Simulation summary

Al4Ru3 (R-3m, no. 166) by PBEsol => formation energy -0.47 eV/atom
Y4As3P (Pm-3m, no. 221) by r2SCAN => formation energy -1.85 eV/atom